Simulation summary

Q: What does DFT-r2SCAN give for Li$_2$BaTiO$_4$ (space group #121)?
A: The static dielectric constant is 11.1.

Task: estimate the DFT-PBEsol result for CaPbSO$_6$ (space group #149).
Answer: static dielectric constant 15.8

Task: estimate the DFT-r2SCAN result for SbAsN$_2$O$_2$ (space group #1).
Answer: static dielectric constant 7.4

Task: estimate the DFT-PBEsol result for BeHgMg2Te6Zn2 (space group C2) (+2.25% shear strain between [100] and [010]) (remark: doubtful).
Answer: static dielectric constant 11.3

Task: estimate the DFT-PBEsol result for K$_2$AcLaSe$_4$ (space group #10) (in the K$_2$AcLaS$_4$ lattice).
Answer: static dielectric constant 11.3

Task: estimate the DFT-PBEsol result for ZnAlInO$_4$ (space group #74).
Answer: static dielectric constant 11.2

Task: estimate the DFT-PBEsol result for K$_2$HgSiSe$_4$ (space group #121) (-1.2% uniaxial strain parallel to [001]).
Answer: static dielectric constant 10.8

Q: What does DFT-r2SCAN give for zinc-blende ZnS (space group F-43m) (+4.5% shear strain between [110] and [001])?
A: The static dielectric constant is 8.6.
As measured, unstrained ZnS (sphalerite, F-43m) has a static permittivity of 8.3 (at 10^12 Hz).

Q: What does DFT-r2SCAN give for BaPb$_3$O$_4$ (space group #107) (-0.75% uniaxial strain parallel to [100])?
A: The static dielectric constant is 15.7.

Task: estimate the DFT-r2SCAN result for BaCu$_2$O$_2$ (space group #141) (strained +4.5% in shear between [001] and [100]).
Answer: static dielectric constant 14.7

Q: What does DFT-PBEsol give for Ga$_3$BP$_3$Sb (space group #38) (remark: doubtful)?
A: The static dielectric constant is 13.5.

Task: estimate the DFT-r2SCAN result for Zn$_3$PI$_3$ (space group #6).
Answer: static dielectric constant 9.0

Q: What does DFT-PBEsol give for ordered Cs$_{0.5}$Rb$_{0.5}$ScO$_2$ (space group #187)?
A: The static dielectric constant is 21.1.

Q: What does DFT-r2SCAN give for CaPbF$_6$ (calcium hexafluoroplumbate(IV)) (space group #225) (pressure: 4 GPa)?
A: The static dielectric constant is 5.6.

Task: estimate the DFT-r2SCAN result for Zn$_4$AsPN$_6$ (space group #8).
Answer: static dielectric constant 10.6

Q: What does DFT-r2SCAN give for ordered Ba$_{1.5}$Sr$_{0.5}$HfS$_4$ (space group #5)?
A: The static dielectric constant is 9.7.